Calculated properties

formula; space group; case; theory; remark; result; expt.
vanadium nitride (VN); Fm-3m; (110) slab, 15.9 Å slab model cleaved across an interlayer gap of 1.45 Å, relaxed with (1×1) periodicity, each face ending in V and N atoms; r²SCAN; "a lower magnetic state may have been missed; in r2SCAN the structure is unstable, or nearly so, even before it's strained; may depend on the slab's thickness; r2SCAN probably overstates the clean faces' magnetism"; work function 4.01 eV; VN (Fm-3m): work function = 2.75 eV (thermionic emission)
CH2CCH2 adsorbed on Si-terminated IrSi(011) (axes b < a < c) precovered with 16.5 Si per nm²; -; 1.57 nm² cell; RPBE//rev-vdW-DF2; "the same calculation in rev-vdW-DF2 missed its lab check on clean surfaces; the surface itself rearranges"; "surface binding energy of the adsorbate, E_b (negative if bound) -1.84 eV; ΔΔE_ads vs. clean surface (positive = weaker binding) -0.91 eV"; -
splitting of Al(C2H5)3* into Al(C2H5)2* and C2H5* on the aluminum-terminated (110) face of Al3Ti already carrying 7.1 adsorbed bromine atoms per square nanometer; -; 1.4 nm² surface supercell; harmonic transition-state theory on rev-vdW-DF2; "this method missed its lab check on clean surfaces' barriers; the layer has a lower arrangement that the search missed; the surface itself rearranges; the search may have missed a lower arrangement of the layer; may include a further rebuilding of the surface; only an estimate, as no saddle converged; may be too fast, as any rise to the separated fragments isn't counted"; log10 of the reactive sticking probability at 300 °C, assuming no blocking by the layer -13.1; -
ruthenium monosilicide (RuSi); Pm-3m; K in solid solution, element-rich limits at μ_i = μ_i(pure element) or where a vacancy formation energy reaches zero, other compounds neglected; PBEsol on r²SCAN geometries; "the same calculation in r2SCAN missed its lab check; may not be converged with the cell's size; this route is in doubt"; "Q (V_Ru mechanism, equilibrium, Ru-rich, from the most stable site) 7.54 eV; Ru-rich equilibrium activation enthalpy of diffusion via V_Si, with its most stable site as the zero of energy 2.17 eV; Si-rich equilibrium activation enthalpy of diffusion via V_Ru, with its most stable site as the zero of energy 4.78 eV; Q (V_Si mechanism, equilibrium, Si-rich, from the most stable site) 3.09 eV"; -